Calculated properties

* AlCuPt2 (P2/m), -1% uniaxial deformation along [001]: EAM (force field) (remark: doubtful: it relaxed to a cell whose proportions differ from the given one's by over 8%) energy relative to the unstrained cell 0.795 meV/atom, uniaxial stress, positive in tension -1.777 GPa
* SnSr2H8 (C2/m), +2% isotropic strain within the (001) plane: DFT-r2SCAN energy relative to the unstrained cell 1.875 meV/atom, mean in-plane stress, positive in tension 1.168 GPa
* ZrNb2Mn (P4/mmm), +1.5% uniaxial strain along [110]: SevenNet-l3i5 (machine-learned potential) energy relative to the unstrained cell 0.897 meV/atom, uniaxial stress, positive in tension 1.081 GPa
* Ag6GeSO8 (I4_1/amd), +1% isotropic strain within the (001) plane: MS-PBEl energy relative to the unstrained cell 0.441 meV/atom, mean in-plane stress, positive in tension 0.681 GPa
* IrGe4 (P3121), +2% uniaxial strain along [11-20], other dimensions held: SevenNet-l3i5 (machine-learned potential) energy relative to the unstrained cell 2.821 meV/atom, uniaxial stress, positive in tension 2.458 GPa
* ScY5Sb6 (C2/m), -0.75% isotropic strain within the (001) plane: PET-OMat-S (machine-learned potential) energy relative to the unstrained cell 0.835 meV/atom, mean in-plane stress, positive in tension -0.614 GPa
* scheelite SrWO4 (I41/a), +3% shear strain between [001] and [100]: DFT-r2SCAN energy relative to the unstrained cell 1.448 meV/atom, shear stress 1.039 GPa
* B2PAs (P3m1), +1.2% isotropic strain within the (0001) plane: SCAN energy relative to the unstrained cell 4.794 meV/atom, mean in-plane stress, positive in tension 5.081 GPa
* 1T-hafnium(IV) selenide (P-3m1), strained +2.25% in shear between [11-20] and [1-100]: rev-vdW-DF2 energy relative to the unstrained cell 1.863 meV/atom, shear stress 1.070 GPa
* C (carbon) (R-3m), -0.5% uniaxial deformation along [0001]: rVV10 energy relative to the unstrained cell 0.031 meV/atom, uniaxial stress, positive in tension -0.221 GPa
* Zr2AgNi3In2 (P-4m2), -3% uniaxial strain along [001]: SOGGA11 (remark: doubtful) energy relative to the unstrained cell 2.726 meV/atom
* ZrSc4O (C2/c), +1.5% uniaxial deformation along [100]: SevenNet-0 (machine-learned potential) energy relative to the unstrained cell 0.584 meV/atom, uniaxial stress, positive in tension 0.777 GPa